First-principles data

HfZrO4 (Pmmn) | PBEsol | lattice constant a 3.573 Å | lattice constant b 3.573 Å | lattice constant c 10.31 Å | density 8.422 g/cm³ | mean distance to the nearest neighbour 2.072 Å | shortest distance from Zr to another atom 2.071 Å